| Compound | Symmetry | System | expt. | Theory | Electronic density of states near the Fermi level (within about 0.2 eV) [states/eV per atom] | Largest single-site spin moment (m_max) [μ_B] | Maximum absolute local orbital moment [μ_B] |
|---|---|---|---|---|---|---|---|
| MnAl | Pm-3m | +1% biaxial strain in the (111) plane | unstrained MnAl (τ, P4/mmm): ordered moment 1.94 μB (for Mn) | r2SCAN+SOC | 0.520 | 3.394 | 0.011 |